compound & space group & case & method & remark & surface formation energy [J/m^2] \\
\hline
zirconium ruthenium phosphide(010) slab & Pnma & film 5.8 angstroms in thickness & r²SCAN & doubtful: it includes the strain energy of another functional's geometry & 2.4 \\